Simulation summary

Within r²SCAN+rVV10, a neutral Ni vacancy in Fe3CoPtNi (P3m1, trigonal) (vs. pure elements, 36 atoms/cell) (remark: doubtful: it includes the strain energy of another functional's geometry) is found to have a formation energy E_f of 1.03 eV.